DFT results

GGA-PBE gives PtNi3Ti2Si2 (Pm) a D(E) averaged from about 0.2 eV below to about 0.2 eV above EF of 0.468 states/eV per atom.